DFT results

According to r²SCAN, SnBaAs2 (C2/c) has a calculated band gap of 1.04 eV. According to r²SCAN, SrLaZnSbO6 (P21) has a bulk modulus B of 147 GPa. According to r2SCAN+rVV10, against HSE06's band edges, the point defect Pd_Ag in AgSbS (Pnma) has an ionization energy of the deepest defect level, measured from the nearer band edge of 0.29 eV, an acceptor level above the VBM of 0.29 eV, a classical carrier capture barrier ΔEb of 0.68 eV and an acceptor PL peak energy of 0.41 eV. According to r2SCAN+rVV10, TiIn4S4 (P2_1/c) has a mean atomic volume of 26.7 Å3/atom. At the r²SCAN level, GaMg11GdSi11O36 (Pm) shows a mean atomic volume of 8.4 Å3/atom. According to r²SCAN, Ni3Co (P6_3/mmc) has a net magnetization of 1.05 μB per atom. In experiments on Ni3Co (Fm-3m), the saturation moment per atom is 0.9 μB (extrapolated to 0 K and infinite field, magnetic induction). According to DD-RSH-CAM with spin-orbit coupling, zinc-blende ZnSe (F-43m) has a calculated band gap of 2.96 eV. Experiment gives it a band gap of 2.67 eV (cubic, 300 K). At the r2SCAN+rVV10 level, Cd3Cs2S4 (Ibam) shows an E_form of -1.07 eV/atom. According to r²SCAN, Ta11Li9N16 (R-3m) has an E_form of -1.16 eV/atom. According to RPBE, AlZnPt2 (112) (I4/mmm) has a H adsorption energy (RPBE) of -0.11 eV. According to r²SCAN, Al2Os2FeTi (P-3m1) has a bulk modulus B of 209 GPa. According to r2SCAN+U, V3CeCa3KO13 (P-1) has a bulk modulus B of 80 GPa. According to r2SCAN+rVV10, ordered Cs2NiTe2.5S0.5 (Pm) has a mean atomic volume of 36.2 Å3/atom. At the r²SCAN level, TiLiB3 (R-3m) shows a rigidity modulus of 69 GPa and an elastic modulus (E) of 161 GPa. According to r²SCAN, GaSi3C3N (100) (Pmm2) (remark: may be polar) has a surface energy of 3.01 J m-2. At the r2SCAN+rVV10 level, Ga3InSe5 (I2_12_12_1) shows a mean atomic volume of 25.6 Å3/atom. According to PBEsol, MgMo3N4 (P63mc) has a net magnetization of 0.00 μB per atom. According to the study of adsorption in BEEF-vdW (on RPBE's structures), MoTaS3 (10-1) (P2_1/m) (slab: large) has a BEEF-vdW error estimate for E_ads(H) of 0.10 eV, a BEEF-vdW error estimate for E_ads(N) of 0.20 eV and a BEEF-vdW error estimate for the adsorption energy of hydrogen relative to that of nitrogen of 0.13 eV. According to r²SCAN, Ag14Pt8F (P2/m) has a calculated band gap of 0.00 eV. At the r2SCAN+rVV10 level, In15RuSb16 (I-4m2) shows an E_form of -0.14 eV/atom. At the r²SCAN level, Pt8Sb (P-3m1) shows an E_form of -0.08 eV/atom. At the HSE06 level, Al2O3 (P-1) shows a calculated smallest direct band-gap energy Eg,dir of 6.70 eV. When Al2O3 (α, R-3c) is measured, the band gap is 8.8 eV (direct). At the HSE06, as a correction to r2SCAN+rVV10 level, the (100) surface of BiGaF8 (C2/m) shows a HSE06 ionisation potential (IP) of 11.59 eV and an electron affinity χ of the lowest-energy surface calculated with HSE06 of 7.78 eV. At the r²SCAN level, Sn2AuPd5 (Immm) shows a net magnetization of 0.00 μB per atom.